Computed values

r²SCAN+rVV10//rev-vdW-DF2 gives SiN on Si-terminated NbSi2(10-12) (remark: the same calculation in rev-vdW-DF2 missed its lab check) a ΔE_form with NH3, SiH4 and H2 gases as the energy reference of -0.94 eV.

DD-PBE0 gives oxygen vacancy in amorphous Ga–Zn–O (Ga:Zn = 1:1) (site average, EF at the conduction-band edge, referenced to ½O2) (remark: a learned potential made the glass; not checked against measurements) a charged-state formation energy (q = +2) of 5.74 eV and a charged-state formation energy (q = 0) of 3.89 eV.

RPBE//rev-vdW-DF2 predicts that CH3CH(CH3)O adsorbed on Si-terminated C49-TiSi2(021) (axes a < c < b) (remark: the same calculation in rev-vdW-DF2 missed its lab check) has a ΔE_form with CH4, H2O and H2 gases as the energy reference of 1.81 eV.

RPBE//rev-vdW-DF2 gives CHC* on CO-precovered Rh(111), 4.0 CO nm⁻² (simulation cell of 1.01 nm² in the surface plane) (remark: the same calculation in rev-vdW-DF2 missed its lab check on clean surfaces) an energy of formation from CH4(g) and H2(g) of 3.33 eV and a change in adsorption energy relative to the clean surface (positive = weaker binding) of 0.12 eV.

optB88-vdW//rev-vdW-DF2 gives CH2 on Si-terminated Mo5Si3(110) (remark: the same calculation in rev-vdW-DF2 missed its lab check) an energy of formation from CH4(g) and H2(g) of 0.61 eV.

r²SCAN+rVV10//rev-vdW-DF2 gives CHNH2 adsorbed on Si-terminated TiSi(210) (axes b < c < a) (remark: the same calculation in rev-vdW-DF2 missed its lab check) a ΔE_form with CH4, NH3 and H2 gases as the energy reference of 0.73 eV.

RPBE//rev-vdW-DF2 predicts that Co(tmeda)(C2H5)Cl adsorbed on Co(0001) (tmeda: tetramethylethylenediamine) (remark: the same calculation in rev-vdW-DF2 missed its lab check; some starts fell apart, so it may be short-lived) has an E_form (ref. Co(s), CH4(g), NH3(g), HCl(g), H2(g)) of 9.36 eV.

optB88-vdW//rev-vdW-DF2 predicts that CHCCHCHCHC adsorbed on Cu(111) (remark: the same calculation in rev-vdW-DF2 missed its lab check) has an energy of formation from CH4(g) and H2(g) of 8.75 eV.